Computed values

crystal  symmetry  functional  remark  result
ReB2-type WB₂  P6₃/mmc, No. 194  DFT (r2SCAN)  -  bulk modulus 323 GPa
KMoO₃  Pm3̄m, No. 221  DFT (r2SCAN)  the magnetic order is undecided  total magnetic moment per atom 0.03 μB/atom
Bi14PdBr16  P-1  r2SCAN+rVV10  -  theoretical bandgap energy 1.26 eV
ScNbNi₆  P6̄m2, No. 187  DFT (r2SCAN)  -  shear modulus of elasticity 85.3 GPa; Young's modulus of elasticity 224 GPa